ScTaCoRu (P4mm, No. 99); r2SCAN meta-GGA; formation energy per atom: -0.46 eV/atom
CrHfTe4 (P2/m, No. 10); r2SCAN+rVV10; Cr magnetic moment: 3.03 μ_B
RbK2PdF6 (P2_1/c, No. 14); r2SCAN meta-GGA; density-of-states mass of conduction electrons: 8.8 m₀; N_c at 300 K: 6.5e+20 cm⁻³; ΔE to next CB (same spin): 0.00 eV; exchange splitting between the conduction band minima of the two spin channels: 0.54 eV; hole effective mass: 14 m₀; valence-band density-of-states effective mass: 14 m₀
Hf2RhAl3 (R-3m); r2SCAN meta-GGA; mean atomic volume: 16.6 Å3/atom
Zr3MoAl8 (R3m, No. 160); r2SCAN meta-GGA (remark: metallic, and in good metals electrons carry most of the heat); Pugh's ductility index (B/G): 1.37; longitudinal sound velocity: 7.32 km s⁻¹; transverse sound velocity: 4.45 km s⁻¹; average speed of sound: 4.92 km s⁻¹; Debye characteristic temperature: 572 K; amorphous limit of the lattice thermal conductivity: 1.4 W/m-K
Sc6ZnSn2 (P-62m, No. 189); r2SCAN meta-GGA; magnetisation μ_0M: 0.26 T; spin polarisation P(E_F): 60 %
ErZnAsO (P4/nmm, No. 129); r2SCAN meta-GGA; Er 5d electron count per atom (filled states): 1.4; barycentre of the filled part of the Er 5d band referenced to the valence band edge E_v: -4.78 eV; Zn 3d electron count per atom (filled states): 10; barycentre of the filled part of the Zn 3d band referenced to the valence band edge E_v: -7.61 eV; As 4s electron count per atom (filled states): 1.7; barycentre of the filled part of the As 4s band referenced to the valence band edge E_v: -10.93 eV
ordered YSb0.25As0.75 (Cmmm, No. 65); r2SCAN+rVV10; formation energy per atom: -1.70 eV/atom
BaMgAs2 (I4/mmm, No. 139); r2SCAN+rVV10; formation energy per atom: -1.00 eV/atom
ScFe4B4 (P4_2/n, No. 86); r2SCAN meta-GGA; Sc-site V_zz: 7.23 ×10²¹ V/m²; η_Q(Sc): 0.00; abs(C_Q) for Sc: 38.5 MHz; highest-frequency Sc NQR line: 8.25 MHz; Fe-site V_zz: 5.22 ×10²¹ V/m²; η_Q(Fe): 0.52
Tl6MoO12 (R-3, No. 148); r2SCAN meta-GGA; energy offset between the first and second valence bands: 0.00 eV
AgHfF6 (Fm-3m, No. 225); r2SCAN shifted to the HSE06 gap; α at 589 nm (direct transitions only): 0.00 per μm; ideal solar cell efficiency for a 0.5 μm thick absorber with direct absorption only: 9.5 %
strontium metatantalate (SrTa2O6) (P4/mmm, No. 123); r2SCAN meta-GGA; average Bader volume of Sr: 15.1 Å^3; average Bader volume of Ta: 9.1 Å^3; average Bader volume of O: 14.5 Å^3
LiTl2InCl6 (Fm-3m, No. 225); r2SCAN+rVV10 shifted to the HSE06 gap; refractive index in the long-wavelength limit: 1.94; optical permittivity ε_opt: 3.75; index of refraction at 589 nm: 1.98; V_d: 30; E_onset (direct absorption, α = 1/μm): 5.07 eV; calculated E_onset − E_g: 0.71 eV
Ca2Rh4AlSi3 (P-4m2, No. 115); r2SCAN meta-GGA; imaginary dielectric function ε_2 (interband only) at 3 eV: 9.9; imaginary dielectric function ε_2 (interband only) at 5 eV: 5.1
In2Sn7 (P-31m); r2SCAN meta-GGA; D(E_F): 0.48 per eV per atom
Zr4AsN2S (P-6m2, No. 187); r2SCAN meta-GGA; modulus of rigidity: 101 GPa; modulus of elasticity: 255 GPa; Poisson's coefficient ν: 0.26; density: 6.74 g/cm^3; bulk modulus: 178 GPa; A_U: 0.30
Na2Zn2S3 (C2/c, No. 15); r2SCAN meta-GGA; mean atomic volume: 20.3 Å3/atom
Ba3TeS2 (P-3m1); r2SCAN+rVV10; in-plane (ab) hole effective mass: 0.97 m₀; m_h* along c: 3.5 m₀
BiGa2AlS6 (C2/c, No. 15); r2SCAN meta-GGA; hole effective mass at 6° from the a axis: 0.73 m₀; hole effective mass m_h* at 6° from the (001) normal: 2.6 m₀; hole effective mass along the b axis: 6.1 m₀
Y3Te2Se (C2/m); r2SCAN+rVV10; resistivity × MFP, worst axis: 56.7 ×10⁻¹⁶ Ω m²
KGaGeSe3 (Cmcm, No. 63); r2SCAN + SOC; electronic band gap at the r2SCAN+SOC level: 0.57 eV
La3Ni (Cmcm); r2SCAN meta-GGA; La 5d PDOS at E_F (states/eV/La atom): 1.23; La 4f PDOS at E_F (states/eV/La atom): 0.13; Ni 3d PDOS at E_F (states/eV/Ni atom): 0.39
CuW2Cl10 (P-1, No. 2); r2SCAN+U+rVV10; hull distance: 15 meV/atom; density: 4.14 g/cm^3
La5CoZn2 (Pbam); r2SCAN meta-GGA; imaginary dielectric function ε_2 (interband only) at 3 eV: 10; imaginary dielectric function ε_2 (interband only) at 5 eV: 5.0
YScPdZn (P4mm, No. 99); r2SCAN meta-GGA; Y 4d electron count per atom (filled states): 2.3; Y 4d-band center vs. E_F (occupied states): -1.96 eV; Sc 3d electron count per atom (filled states): 1.9; Sc 3d-band center vs. E_F (occupied states): -1.90 eV; Pd 4d electron count per atom (filled states): 9.3; Pd 4d-band center vs. E_F (occupied states): -3.45 eV
ordered Ta2.5Nb0.5Rh (P-4m2, No. 115); r2SCAN meta-GGA; Nb-site V_zz: 9.69 ×10²¹ V/m²; η_Q(Nb): 0.00; abs(C_Q) for Nb: 75.0 MHz; highest-frequency Nb NQR line: 12.5 MHz; Rh-site V_zz: 0.85 ×10²¹ V/m²; η_Q(Rh): 0.40
MgPdCm2O6 (P2_1/c, No. 14); r2SCAN meta-GGA; average Bader volume of Mg: 4.4 Å^3; average Bader volume of Pd: 10.5 Å^3; mean atomic basin volume of curium from Bader analysis: 16.4 Å^3; average Bader volume of O: 12.0 Å^3
Mg3PdCu2 (P4/mmm, No. 123); r2SCAN meta-GGA; bare plasma frequency ω_pl: 7.65 eV; RMS Fermi velocity: 10.5 ×10⁵ m/s; ρλ: 9.03 ×10⁻¹⁶ Ω m²; minimum plasma frequency: 7.21 eV; maximum plasma energy ħω_p: 7.86 eV; product of resistivity and electron mean free path along the most favourable axis: 8.43 ×10⁻¹⁶ Ω m²
Ba2Cu2As3 (Cmcm, No. 63); r2SCAN+rVV10; absorption cross section per unit volume of a small sphere in water from 400 to 700 nm: 13 μm²/μm³; absorption cross section per unit volume of a small sphere in water from 700 to 1350 nm: 7.2 μm²/μm³
CsAgTcBr6 (P312, No. 149); HSE06 hybrid DFT; calculated direct gap E_g^dir: 2.21 eV
CaPt2Ga2 (I4/mmm, No. 139); r2SCAN meta-GGA; average Bader volume of Ca: 13.7 Å^3; average Bader volume of Pt: 22.8 Å^3; average Bader volume of Ga: 16.3 Å^3